DFT results

Formula  Case  Theory  Remark  Length of the new Cl-Al bond in the product [Å]
surface-fluorinated α-Al<sub>2</sub>O<sub>3</sub>(0001), 10.2 F nm⁻²  ligand transfer F* + SiCl4 → Cl* + SiFCl3, which hands Cl to a top Al atom (originally bonded to 2 O and 2 F; already with 1 Cl in place of as many F), 1.37 nm² cell  r2SCAN+rVV10  other bonds change too; the product has a lower form; the starting surface has a lower form  2.08